First-principles data

## Pt (space group Fm-3m), Cl migration by the interstitial mechanism, at the highest saddle for diffusion in three dimensions, Cl next to 6 Pt
DFT-r2SCAN results
remark: run without spin, though r2SCAN would give the crystal moments
nearest Cl–Pt separation: 2.18 Å
distance from Cl to the nearest ideal Pt lattice site: 1.68 Å
chlorine hopping distance: 1.70 Å